Zn<sub>2</sub>SeO [Cmmm] was studied in RPBE (remark: doubtful: it includes the strain energy of another functional's geometry), where its energy of mixing from ZnO and ZnSe in the P42/mnm structure equals 79.44 meV/atom. Within PBE, Zn4SeO3 [Amm2] is found to have an energy of mixing from ZnO and ZnSe in the P42/mnm structure of 134.2 meV/atom.